Calculated properties

Pd₉SnBi₂ [#123] was studied in DFT (r2SCAN), where its ΔHf equals -0.3 eV per atom.
Within r2SCAN+rVV10, AsSBr [#14] is found to have an effective hole mass 19° away from the [101] direction of 1.3 m₀, an effective hole mass 6° away from the [101̄] direction of 3.6 m₀ and an effective hole mass parallel to b of 4.6 m₀.
Within hybrid DFT (HSE06), Ba₂Cu(AsO₄)₂ [#2] is found to have a theoretical Eg^dir of 4.18 eV.
BaSr₂In₂O₆ [#107] was studied in DFT (r2SCAN), where its first-order pressure coefficient of the electronic gap equals 16.0 meV/GPa, its theoretical volume deformation potential of the band gap aV equals -1.69 eV, its theoretical dE_g^dir/d ln V equals -2.67 eV and its inverse volume compressibility equals 106 GPa.